DFT results

When SrCa (Pm-3m, cubic) is calculated with r²SCAN (remark: doubtful), the density of states within about 0.4 eV of the Fermi level is 1.340 states/eV per atom.
We ran GGA-PBEsol on the point defect As_P in MoP (P3m1, trigonal) (biaxial ε∥ = -0.8% on (0001), doping level 1/18) and found that its density of states within about 0.4 eV of the Fermi level is 0.387 states/eV per atom.